DFT results

According to GGA-PBEsol, Ag2CdSiSeTe3 (space group Cm) (-3.6% biaxial strain in the (100) plane, other dimensions held) (remark: without LO-TO splitting) has an ω_max(Γ) of 405 cm^-1.
According to HSE, ordered Cd0.5Zn0.5Te (space group I-42d, no. 122) (remark: doubtful: it includes the strain energy of another functional's geometry) has an energy difference ΔE with respect to the R3m phase of -14.18 meV atom⁻¹.